DFT results

When Mo4SOSe3Te3 (Pm) is calculated with PET-OMAD-S (machine-learned potential) (remark: doubtful: it includes the strain energy of another functional's geometry), the mixing enthalpy with respect to Pm Mo4S2Se3Te3 and Pm Mo4O2Se3Te3 is 9.411 meV atom⁻¹.